Simulation summary

We ran r²SCAN on Y6Ru5Rh in Immm, No. 71 and found that its mean Bader basin volume (Y) is 14.3 Å³, its mean Bader basin volume (Ru) is 24.8 Å³ and its mean Bader basin volume (Rh) is 24.8 Å³.

When LaY2ScO in P4/mmm, No. 123 is calculated with r²SCAN, the mean Bader basin volume (La) is 31.1 Å³, the mean Bader basin volume (Y) is 25.0 Å³, the mean Bader basin volume (Sc) is 28.2 Å³ and the mean Bader basin volume (O) is 13.4 Å³.

When AcNiF6 in C2/m, No. 12 is calculated with r2SCAN+U, the mean Bader basin volume (Ni) is 7.0 Å³, the mean Bader basin volume (Ac) is 20.0 Å³ and the mean Bader basin volume (F) is 12.3 Å³.

We ran r²SCAN on Zr6Cu5Zn in Immm, No. 71 and found that its mean Bader basin volume (Zr) is 16.0 Å³, its mean Bader basin volume (Cu) is 19.1 Å³ and its mean Bader basin volume (Zn) is 19.4 Å³.

When dysprosium oxysulfate in C2/c, No. 15 is calculated with r²SCAN, the mean Bader basin volume (Dy) is 13.4 Å³, the mean Bader basin volume (S) is 3.2 Å³ and the mean Bader basin volume (O) is 12.5 Å³.

We ran r2SCAN+rVV10 on C24H24MnN6O8S2 in P-1, No. 2 and found that its mean Bader basin volume (N) is 13.8 Å³, its mean Bader basin volume (H) is 4.6 Å³, its mean Bader basin volume (Mn) is 10.2 Å³, its mean Bader basin volume (C) is 10.2 Å³, its mean Bader basin volume (O) is 16.6 Å³ and its mean Bader basin volume (S) is 5.1 Å³.

When CuIn8 in I4/mmm, No. 139 is calculated with r²SCAN, the mean Bader basin volume (Cu) is 18.5 Å³ and the mean Bader basin volume (In) is 24.8 Å³.

When Cs3TeF in Pm-3m, No. 221 is calculated with r2SCAN+rVV10, the mean Bader basin volume (Cs) is 37.5 Å³, the mean Bader basin volume (Te) is 64.5 Å³ and the mean Bader basin volume (F) is 15.6 Å³.

We ran r²SCAN on LiLuSn in P6_3mc, No. 186 and found that its mean Bader basin volume (Li) is 3.5 Å³, its mean Bader basin volume (Lu) is 18.0 Å³ and its mean Bader basin volume (Sn) is 43.9 Å³.

When La3Cu2Ag in P-3m1, No. 164 is calculated with r²SCAN, the mean Bader basin volume (La) is 24.4 Å³, the mean Bader basin volume (Cu) is 25.4 Å³ and the mean Bader basin volume (Ag) is 29.0 Å³.

We ran r²SCAN on Zr2NbIr9 in P4/mmm, No. 123 and found that its mean Bader basin volume (Zr) is 10.9 Å³, its mean Bader basin volume (Nb) is 10.9 Å³ and its mean Bader basin volume (Ir) is 16.7 Å³.

We ran r2SCAN+rVV10 on Rb2SmHoSe4 in P2/m and found that its mean Bader basin volume (Rb) is 28.1 Å³, its mean Bader basin volume (Sm) is 18.7 Å³, its mean Bader basin volume (Ho) is 16.3 Å³ and its mean Bader basin volume (Se) is 38.2 Å³.

When K2ThIrO6 in Fm-3m is calculated with r²SCAN, the mean Bader basin volume (K) is 17.7 Å³, the mean Bader basin volume (Th) is 17.7 Å³, the mean Bader basin volume (Ir) is 10.4 Å³ and the mean Bader basin volume (O) is 14.2 Å³.

When TaVAl2 in I4/mmm, No. 139 is calculated with r²SCAN, the mean Bader basin volume (Ta) is 21.5 Å³, the mean Bader basin volume (V) is 12.7 Å³ and the mean Bader basin volume (Al) is 13.6 Å³.

When Ba2Sn2As2P in C2/m, No. 12 is calculated with r2SCAN+rVV10, the mean Bader basin volume (Ba) is 27.7 Å³, the mean Bader basin volume (Sn) is 25.3 Å³, the mean Bader basin volume (As) is 34.6 Å³ and the mean Bader basin volume (P) is 30.8 Å³.

We ran r²SCAN on TaV2C2 in R-3m and found that its mean Bader basin volume (Ta) is 10.6 Å³, its mean Bader basin volume (V) is 11.4 Å³ and its mean Bader basin volume (C) is 11.0 Å³.